{"compound": "amorphous ternary oxide containing indium and gallium in a mole ratio of 1 to 2", "system": "Ga atom (bonded to 4 O at 1.76 to 1.92 Å), defect-free quenched configuration #7", "method": "r²SCAN with semicore states", "remark": "such values missed their lab check; a learned potential made the glass; the sign means little, as η is near 1", "⁷¹Ga quadrupolar coupling constant C_Q [MHz]": -20.9}
{"compound": "zinc-blende SiGe", "space_group": "F-43m", "system": "Ni on Si's site, an ordered alloy, charge +1, spin 1/2, about C3v symmetry, nucleus: Ge with 4 Si at 2.40 Å, 6.04 Å from the atom with the most spin, mean of 3 alike", "method": "DD-PBE0 on HSE06 geometries", "remark": "sensitive to the k-mesh; the isotropic part lacks core polarization", "a_iso(⁷³Ge) [MHz]": -5.00, "anisotropic ⁷³Ge hyperfine coupling constant b (A∥ = a + 2b) [MHz]": -1.58}
{"compound": "excess Fe atom dissolved in fluorosilicate glass (SiOF) at 7% F", "system": "q = -1, EF = Eg/2 above the VBM, average of the lowest-energy sites of all cells", "method": "PBEsol on r²SCAN geometries", "remark": "not checked against measurements; the glass is a bond-switching model", "dissolution energy relative to bulk Fe [eV]": 6.05, "formation energy with μ_Fe set to the energy of an isolated Fe atom [eV]": 0.39}
{"compound": "Ru", "space_group": "P63/mmc", "system": "cleavage through a sheet of Cu on Ru sites in the (0001) plane, 15.79 Cu per nm² or 1 per primitive cell of the plane, neutral cell, cut between atomic planes 2.13 Å apart", "method": "r²SCAN+rVV10 on r²SCAN geometries", "remark": "not checked against measurements", "change in the work of rigid separation from the pure host value, per copper atom [eV]": -0.82, "peak cohesive stress in unrelaxed cleavage, approximated by the stress at r2SCAN's peak-stress opening [GPa]": 28.4, "peak traction change Δσ_max/σ_max,0 relative to the pure crystal (estimated at the r²SCAN peak opening) [%]": -30.8}